We ran r²SCAN on an O atom (bonded to 2 In and 1 Ga; 3.29 Å from the defect) at an O vacancy holding one H (charge +1; as H on metal; the missing O was bonded to 2 In and 1 Zn; nearest metals In at 2.0 Å, In at 2.2 Å, Zn at 2.6 Å, Ga at 3.4 Å and Ga at 3.6 Å) in a-InGaZnO₄ (remark: not checked against measurements; a learned potential made the glass; includes a lasting rearrangement of the glass; without the cell's charged background, about 0.2 eV higher per unit of positive charge; with the core hole its sign may differ) and found that its initial-state O 1s core-level binding energy shift relative to the O average in the defect-free film is -0.32 eV and its ΔE_B(O 1s, initial state) with respect to the same site in the defect-free cell is 0.17 eV. When Ge on Sn's site beside a vacancy of S in free-standing monolayer 1T-SnS2 is calculated with HSE (remark: such values missed their lab check), the ε(-/0) − E_v is 2.61 eV, the E_c − ε(-/0) is -0.08 eV, the (0/-1) transition level referenced to vacuum is -4.83 eV, the ε(2-/-) − E_v is 2.89 eV, the E_c − ε(2-/-) is -0.37 eV and the (-1/-2) transition level referenced to vacuum is -4.55 eV. When the unimolecular gas-phase decomposition of Se(OH) to Se + OH is calculated with ωB97M-V//ωB97X-D3(BJ) (remark: not checked against measurements), the energy required to break the bond at T = 0 K is 2.82 eV. When TiO₂ (rutile) ((001) thin film under 25% of the strain needed to match the RuO₂ lattice, space group P42/mnm, parent rutile axes a ≤ b, single-domain state at 0 K, strain held fixed) is calculated with r2SCAN+rVV10 with PBEsol's Born charges and ε∞ (remark: this method missed its lab check; undoped rutile TiO2 comes out much too soft), the out-of-plane dielectric constant between fields of ±1 MV/cm is 277, the induced OOP polarization at a bias field of 1 MV/cm is 24.41 μC/cm² and the volumetric energy storage density (ESD) at 1 MV/cm applied across the film thickness is 10.87 J/cm³. We ran ωB97M-V//ωB97X-D3(BJ) on the unimolecular decomposition of the isolated GeF₃(OH) cation to GeF₃ + OH⁺ (remark: not checked against measurements) and found that its dissociation energy at 0 K is 4.76 eV. We ran rev-vdW-DF2//r2SCAN+rVV10 on the reaction O-H* + MoOF4 → O-MoOF3* + HF on amorphous HfO2 with 6.7 OH per nm² (1.19 nm² cell) (remark: r2SCAN+rVV10 missed its lab check on barriers; includes a rearrangement of the surface; one patch of a glass that a learned potential made; the adsorbed molecule has a nearly broken bond; the products lie above the transition state; the saddle covers only part of the step) and found that its energy barrier with respect to the adsorbed state is 0.85 eV. We ran LAK on r2SCAN geometries on C2/m β-Ga₂O₃ with 4.17% Ta-for-Ga substitution (1.6×10²¹ dopants per cm³) (neutral dopant in a periodic supercell, site coordinated by 6 O, undoped r2SCAN lattice parameters, without SOC) (remark: the same calculation in HSE06 missed its lab check) and found that its Fermi level with the valence band maximum set to zero is 4.660 eV, its blue shift of the absorption edge is 1.428 eV, its electron optical mass is 0.502 m₀ and its unscreened plasma frequency is 2.09 eV. When an In atom (neighbours O at 2.08, 2.14, 2.16 and 2.39 Å; nearest metal Zn at 3.24 Å; 2.04 Å from the defect) with the most spin in its sphere at an O vacancy (charge +1; the missing O was bonded to 1 In, 1 Ga and 1 Zn; nearest metals In at 2.0 Å, Ga at 2.1 Å, Zn at 2.2 Å, Ga at 3.3 Å and Ga at 3.7 Å) in amorphous phase of In-Ga-Zn-O with 1:4:1 cation stoichiometry is calculated with LAK on r2SCAN geometries (remark: a learned potential made the glass; this form is never the stable one in HSE06), the s-projected atomic spin population (PAW sphere) is 0.141 electrons, the p-electron spin moment of the atom within its PAW sphere is 0.076 electrons and the d-projected spin population within the atomic PAW sphere is 0.003 electrons. We ran r2SCAN-D4//ωB97X-D3(BJ) on the gas-phase DEA reaction GeHFCl₂ + e⁻ → GeFCl₂⁻ + H (remark: not checked against measurements) and found that its 0 K thermochemical threshold energy is -0.45 eV. When Si (Fd-3m) with Tl on 1.56% of the Si sites (7.7×10²⁰ cm⁻³) (periodic array of neutral dopants, at the undoped r2SCAN lattice, no spin-orbit coupling) is calculated with LAK on r2SCAN geometries (remark: the same calculation in HSE06 missed its lab check), the calculated energy gap change of the dopant-free host with an equal number of holes in a homogeneous neutralizing background is 0.016 eV, the m*_h,opt of the undoped host at matched carrier density with jellium compensation is 0.382 m₀ and the bare plasma energy of the undoped host with the same number of holes in jellium is 1.67 eV. When a parallel bilayer of WS2 in AbA BcB stacking (sites lettered from the bottom, anions in capitals, doped by two symmetric gates, carriers at 300 K, atoms held fixed, steps are vacuum above minus below, each extrapolated to the plane midway between the outermost atoms) is calculated with DFT-LDA (remark: the same calculation in r2SCAN+rVV10 missed its lab check), the potential step at a p-type carrier density of 3×10¹³ cm⁻² is -63.6 mV, the potential step at a p-type carrier density of 1×10¹³ cm⁻² is -74.3 mV, the potential step at a p-type carrier density of 0.3×10¹³ cm⁻² is -78.5 mV, the potential step at zero carrier density is -80.4 mV, the electrostatic potential step Δφ at a 2D electron density of 0.3×10¹³ cm⁻² is -74.6 mV and the electrostatic potential step Δφ at a 2D electron density of 1×10¹³ cm⁻² is -62.8 mV. When an interstitial N atom (Nᵢ) in indium monoarsenide (InAs) is calculated with r2SCAN+rVV10 (remark: the spin is unsure; a lower state may be missing), the no. of unpaired e⁻ (charge +1) is 2, the no. of unpaired e⁻ (charge 0) is 1, the N local moment for q = +1 (PAW sphere) is 0.50 μB and the N local moment for q = 0 (PAW sphere) is 0.11 μB. When an adatom of ruthenium on the Os₂Al₃-type Ru₂Al₃(110) surface terminated by both Al and Ru atoms (unreconstructed surface) is calculated with RPBE + transition-state theory with r2SCAN vibrations (remark: the same calculation in r2SCAN missed its lab check on pure metals' adatoms; its lowest form is Ru on Al's site plus Al adatom; uses lower magnetic states in which it wasn't relaxed; this ideal face wouldn't be stable in equilibrium), the log10[D_d (cm²/s)] along [1̄10] at T = 300 °C is -10.7, the log10 of the surface mass-transport diffusivity δD (cm³/s) at 100 °C along [1̄10], stoichiometric crystal is -42.5, the log10 of the surface mass-transport diffusivity δD (cm³/s) at 300 °C along [1̄10], stoichiometric crystal is -31.2 and the log10 of the surface mass-transport diffusivity δD (cm³/s) at 400 °C along [1̄10], stoichiometric crystal is -28.1. We ran HSE on Ta on the Al site (TaAl) in aluminium nitride (AlN) and found that its Ta–N nearest-neighbour bond length for charge -1 is 2.06 angstrom and its displacement of Ta from the lattice site in charge state -1 is 0.26 angstrom. When Au on Si's site in diamond cubic Si (Fd-3m) (in its lowest form at each charge) is calculated with HSE (remark: the spin is unsure), the ε(-/0) − E_v is 0.61 eV, the d(E_T − E_V)/dp, 0/-1 level is -2 meV/GPa and the pressure coefficient of the energy separation from the (0/-1) level up to the CBM is -15 meV/GPa. When Si (Fd-3m) is measured, the defect level above the valence band is 0.62 eV (for Au, acceptor, substitutional). We ran RPBE at r2SCAN's lattice on interstitial O in rutile SnO2 (P42/mnm) (charge 0, C2 symmetry, local vibrational mode: the only one, mainly a stretch of O-O) (remark: its lab check passed, but had no case like this) and found that its harmonic frequency ω is 861 cm-1. When an O vacancy near the interface of monoclinic HfO₂(001) on amorphous SiO₂ (site in the amorphous SiO₂ film, 6.2 Å off interface 2, CN = 2 (Si)) is calculated with HSE (remark: one site in one model), the net spin magnetic moment in charge state +2 is 0.00 μB and the shortest Si···Si separation across the vacancy, charge state +2 is 4.41 angstrom. We ran ωB97X-D3(BJ) on gaseous TaF2Cl3⁺ (doublet, cation of: trichlorodifluorotantalum) and found that its ZPE is 0.234 eV, its smallest harmonic wavenumber is 24 cm-1 and its highest ν_harm is 766 cm-1. When the reaction Zr* + CH3COOH(g) → Zr(CH3COO)* + H* (on O) at a top Zr atom (originally bonded to 6 O) on clean (1̄11)-oriented slab of monoclinic ZrO₂ (periodic surface cell, 1.33 nm² in area) is calculated with RPBE//r2SCAN+rVV10 (remark: not checked against measurements), the reaction energy of the ligand's uptake is -1.44 eV. When the (113) facet of titanium disilicide (TiSi₂) (No. 70) (outer planes as cut: Si/Si/Ti/Ti at depths of 0.0/0.6/0.8/1.4 Å, axes: 4.8 × 8.3 × 8.5 Å) is calculated with optB88-vdW//rev-vdW-DF2 (remark: not checked against measurements), the work function φ is 4.68 eV. In experiments on TiSi2 (Fddd), the work function is 3.95 eV. We ran scalar-relativistic MP2 on an isolated neutral As–Hg atom pair (lowest state found, E(AB) − E(A) − E(B)) (remark: not checked against measurements) and found that its interaction energy at a separation of 1.1 Å is 139.9 eV, its interaction energy at a separation of 1.2 Å is 88.56 eV, its interaction energy at a separation of 1.3 Å is 56.63 eV, its interaction energy at a separation of 1.4 Å is 36.46 eV, its interaction energy at a separation of 1.5 Å is 23.53 eV and its interaction energy at a separation of 1.6 Å is 15.18 eV. We ran LAK + Boltzmann transport with a constant mean free path on GaCaGe (No. 194) (geometry optimized at the r²SCAN level) (remark: not checked against measurements) and found that its [ρ(B) − ρ(0)]/ρ(0) (orbital, B ⊥ J, mean of three axes, Bλ = 100 T nm) is 1.2 %, its [ρ(B) − ρ(0)]/ρ(0) (orbital, B ⊥ J, mean of three axes, Bλ = 1000 T nm) is 50 %, its three-axis-averaged longitudinal orbital magnetoresistance at Bλ = 100 T·nm is 0.40 % and its three-axis-averaged longitudinal orbital magnetoresistance at Bλ = 1000 T·nm is 12 %. When the reaction MoCl₂(CO)₃(g) → MoCl₂(CO)₂(g) + CO(g) is calculated with B2GP-PLYP-D3(BJ)//ωB97X-D3(BJ) (remark: not checked against measurements; a ground state's spin is unsure), the energy required to break the bond at T = 0 K is 1.10 eV. When diffusion of the Al self-interstitial along the metastable form of the coincidence interface of IrAl(110) with O-terminated α-quartz SiO2(0001) (matched at 10:6 surface cells, rotated by 0°, SiO2 strained by 1.4% and -0.6%) is calculated with r²SCAN (remark: this method missed its lab check; an idealized interface; the clean interface may be only metastable), the point-defect segregation energy from bulk IrAl (negative if exothermic) is -10.84 eV. We ran r2SCAN on r2SCAN+rVV10 geometries on a Pca2_1 ZrO₂ (100) slab in vacuum (6 cation layers) (polar axis c, 1×2 cell, bare, doped with 1 Ge for Zr per 51 Å² cell, dopants in the second cation layer) (remark: the same calculation in r2SCAN+rVV10 missed its lab check; includes the doped film's leaving its phase; includes the doped film's leaving its phase with the dopants in the middle) and found that its segregation energy from the film's middle (negative if favorable) is -0.007 eV per Ge. When the etch step (*N)2(*NH)Ge(NH2) + HF(g) → (*N)2(*NH)GeF + NH3(g) (HF replacing NH2; Ge in place of the reacting Si atom) on (0001)-oriented β-Si₃N₄ covered by NH₂ and NH species at respective areal densities of 6.0 and 6.0 per nm² (simulation box with 1.50 nm² in-plane area) is calculated with RPBE//r2SCAN+rVV10 (remark: not checked against measurements), the adsorption energy E_ads before reaction (negative = exothermic) is -0.52 eV, the reaction energy from separated reactants to separated products is -0.80 eV, the reaction energy from separated reactants to adsorbed products is -0.86 eV and the E_des of the gaseous product is 0.06 eV. When Gd on the Ga site (GdGa) in gallium mononitride (GaN) (isotropic average, with 1e20 neutral defects per cm³) is calculated with r2SCAN + T-matrix and Boltzmann transport (remark: this method missed its lab check), the κ_L at 200 K is 129 W m-1 K-1, the κ_L at 400 K is 79.3 W m-1 K-1 and the κ_L at 600 K is 59.1 W m-1 K-1. We ran DD-RSH-CAM on an interstitial Ar atom (Arᵢ) in A-type lanthanum sesquioxide (remark: the carriers may be the host's own; a lower state may be missing; the guest may have taken a host atom's site; r2SCAN misplaces the host's 4f levels; the host's gap may be too wide; this method missed its lab check) and found that its ε(0/2+) − E_v is 2.16 eV and its E_c − ε(0/2+) is 4.12 eV. We ran PBEsol on rescaled r2SCAN geometries on interstitial Cl in Mo (Im-3m) (most stable site, Cl taken from HCl with release of H2) (remark: not checked against measurements) and found that its dissolution energy neglecting zero-point vibrations is 6.72 eV and its solution energy including r2SCAN zero-point energy is 6.75 eV. When gaseous RhOBr (name: bromooxorhodium) is calculated with CCSD(T)//ωB97X-D3(BJ) (remark: not checked against measurements; spin-contaminated), the vertical electron affinity (VEA) is 2.51 eV. We ran rev-vdW-DF2 on (benzene)(1,3-cyclohexadiene)ruthenium adsorbed on bare TiN(100) (coverage 0.86 per nm², intact) (remark: partly dissociated, with a bond stretched by over 18%) and found that its shortest bond from adsorbate Ru to surface N is 2.07 angstrom. When the O adatom defect in free-standing monolayer SnO is calculated with HSE (remark: not checked against measurements), the neutral defect formation energy referenced to O₂ gas is -1.03 eV, the defect formation energy in the neutral charge state, Sn-rich limit is 1.32 eV and the defect formation energy in the neutral charge state, O-rich limit is -1.03 eV.